Calculated properties

Crystal; Case; Functional; Remark; Result
gaseous ZrF3; name: zirconium trifluoride; ωB97M-V without VV10//ωB97X-D3(BJ); -; dipole moment 0.01 D
gaseous BeCl; name: beryllium monochloride; ωB97M-V without VV10//ωB97X-D3(BJ); -; dipole moment 1.08 D
gaseous ZnCl(NEt2); -; PBE0-D3(BJ); -; "dipole moment 2.65 D; HOMO energy level -6.04 eV; calculated ε_LUMO − ε_HOMO 5.47 eV; zero-point vibrational correction 365.2 kJ/mol; entropy at 298 K and standard pressure 412 J/(mol K); wavenumber of the strongest IR-active mode in the harmonic approximation 2956 cm⁻¹"
single gas-phase pair of neutral Al and Ta atoms; for the lowest state found, signed by the polarity of the tantalum end; scalar-relativistic r2SCAN; -; "dipole moment at R = 1.2 Å 2.00 D; dipole moment at R = 1.3 Å 2.38 D; dipole moment at R = 1.4 Å 2.47 D; dipole moment at R = 1.5 Å 2.39 D; dipole moment at R = 1.6 Å 2.12 D; dipole moment at R = 1.8 Å 1.42 D"
gaseous HfH2Cl2; name: dichlorodihydridohafnium; ωB97M-V without VV10//ωB97X-D3(BJ); -; dipole moment 0.13 D
gaseous InH3(NMe3); name: trihydrido(trimethylamine)indium; ωB97M-V without VV10//ωB97X-D3(BJ); -; dipole moment 4.46 D
gaseous triplet RuH(NHSi(OSiH3)3)(tmm)(CO)2; tmm: trimethylenemethane; ωB97X-D3(BJ); "a species has a lower, rearranged form; a species is a high-lying triplet, not what would really form"; dipole moment 3.38 D
gaseous CH3NCCH2; -; PBE0-D3(BJ); -; "electric dipole moment 1.37 D; HOMO energy level -6.63 eV; calculated HOMO–LUMO separation 6.44 eV; vibrational energy at 0 K 190.5 kJ/mol; entropy S°(T) at T = 298 K 288 J/(mol K)"
gaseous SbEtCl2; name: dichloro(ethyl)antimony; ωB97M-V without VV10//ωB97X-D3(BJ); -; dipole moment 3.07 D
an isolated pair of neutral V and Zr atoms; lowest electronic state found, positive if the Zr end is positive; scalar-relativistic r2SCAN; -; "dipole moment at R = 1.2 Å 0.14 D; dipole moment at R = 1.3 Å 0.02 D; dipole moment at R = 1.4 Å 0.03 D; dipole moment at R = 1.5 Å 0.65 D; dipole moment at R = 1.6 Å 0.58 D; dipole moment at R = 1.8 Å 0.81 D"
gaseous Cu2(C8H18Si2)2(C2O4) (C8H18Si2 has SMILES C[Si](C)(C)C#C[Si](C)(C)C, C2O4 has SMILES O=C([O-])C(=O)[O-]); from the crystal with space group C2/c, 2 formula units per primitive cell; rev-vdW-DF2; -; "dipole moment 0.00 D; mean distance between bonded copper and oxygen atoms 1.986 Å; mean distance between bonded copper and carbon atoms 1.950 Å"
gaseous InMe(nBu); name: butyl(methyl)indium; ωB97M-V without VV10//ωB97X-D3(BJ); -; dipole moment 0.76 D
gaseous [GaH2(OMe)]2; -; PBE0-D3(BJ); -; "dipole moment 0.04 D; HOMO energy level -7.70 eV; calculated ε_LUMO − ε_HOMO 7.15 eV; zero-point vibrational correction 298.7 kJ/mol; entropy at 298 K and standard pressure 420 J/(mol K); wavenumber of the strongest IR-active mode in the harmonic approximation 1998 cm⁻¹"
single gas-phase pair of neutral K and Ca atoms; for the lowest state found, signed by the polarity of the calcium end; scalar-relativistic r2SCAN; -; "dipole moment at R = 1.1 Å 0.06 D; dipole moment at R = 1.2 Å 0.18 D; dipole moment at R = 1.3 Å -0.03 D; dipole moment at R = 1.4 Å -0.33 D; dipole moment at R = 1.5 Å -0.73 D; dipole moment at R = 1.6 Å -1.18 D"
single gas-phase pair of neutral Ti and Tc atoms; for the lowest state found, signed by the polarity of the technetium end; scalar-relativistic r2SCAN; -; "dipole moment at R = 1.2 Å -3.05 D; dipole moment at R = 1.3 Å -2.69 D; dipole moment at R = 1.4 Å -2.13 D; dipole moment at R = 1.5 Å -1.62 D; dipole moment at R = 1.6 Å -1.26 D; dipole moment at R = 1.8 Å -1.01 D"
an isolated pair of neutral S and Ga atoms; lowest electronic state found, positive if the Ga end is positive; scalar-relativistic r2SCAN; -; "dipole moment at R = 1.8 Å 2.37 D; dipole moment at R = 2 Å 3.00 D"
gaseous SnBr3I; name: tribromoiodotin; ωB97M-V without VV10//ωB97X-D3(BJ); -; dipole moment 0.82 D
gaseous Pd(allyl)2; name: bis(allyl)palladium; ωB97M-V without VV10//ωB97X-D3(BJ); -; dipole moment 0.00 D
gaseous SbCl2(OMe); name: dichloro(methoxo)antimony; ωB97M-V without VV10//ωB97X-D3(BJ); -; dipole moment 1.54 D
gaseous PtMe3; name: trimethylplatinum; ωB97M-V without VV10//ωB97X-D3(BJ); -; dipole moment 0.21 D
gaseous VOCl3; name: trichlorooxovanadium; ωB97M-V without VV10//ωB97X-D3(BJ); -; dipole moment 0.43 D
gaseous AlH(OSiH3); name: hydrido(siloxo)aluminium; ωB97M-V without VV10//ωB97X-D3(BJ); -; dipole moment 0.87 D
gaseous RhH(CH3)Cl(CO)2; -; ωB97X-D3(BJ); -; dipole moment 4.16 D
gaseous Zr(iPr)Cl3; name: trichloro(isopropyl)zirconium; ωB97M-V without VV10//ωB97X-D3(BJ); -; dipole moment 2.02 D
gaseous MoCl2(OH); name: dichloro(hydroxo)molybdenum; ωB97M-V without VV10//ωB97X-D3(BJ); -; dipole moment 2.25 D
single gas-phase pair of neutral Be and Pb atoms; for the lowest state found, signed by the polarity of the lead end; scalar-relativistic r2SCAN; -; "dipole moment at R = 0.15 Å 0.08 D; dipole moment at R = 0.2 Å 0.00 D; dipole moment at R = 0.25 Å -0.19 D; dipole moment at R = 0.3 Å -0.37 D; dipole moment at R = 0.35 Å -0.36 D; dipole moment at R = 0.4 Å -0.28 D"
gaseous W(OH)Cl4I; -; ωB97X-D3(BJ); -; dipole moment 2.00 D
single gas-phase pair of neutral C and Cu atoms; for the lowest state found, signed by the polarity of the copper end; scalar-relativistic r2SCAN; -; "dipole moment at R = 0.9 Å 0.13 D; dipole moment at R = 1 Å 0.55 D; dipole moment at R = 1.1 Å 1.03 D; dipole moment at R = 1.2 Å 1.52 D; dipole moment at R = 1.3 Å 1.96 D; dipole moment at R = 1.4 Å 2.33 D"
gaseous In(allyl)Cl2; -; PBE0-D3(BJ); -; "dipole moment 3.60 D; HOMO energy level -7.37 eV; calculated ε_LUMO − ε_HOMO 5.38 eV; zero-point vibrational correction 189.0 kJ/mol; entropy at 298 K and standard pressure 413 J/(mol K); wavenumber of the strongest IR-active mode in the harmonic approximation 364 cm⁻¹"
gaseous (CH3)2NNH2; -; ωB97X-D3(BJ); -; dipole moment 1.70 D
single gas-phase pair of neutral Cu and Sr atoms; for the lowest state found, signed by the polarity of the strontium end; scalar-relativistic r2SCAN; -; "dipole moment at R = 0.25 Å 1.59 D; dipole moment at R = 0.3 Å 6.18 D; dipole moment at R = 0.35 Å 5.81 D; dipole moment at R = 0.4 Å 4.27 D; dipole moment at R = 0.45 Å 2.55 D; dipole moment at R = 0.5 Å 1.90 D"
gaseous GeF4; name: germanium tetrafluoride; ωB97M-V without VV10//ωB97X-D3(BJ); -; dipole moment 0.00 D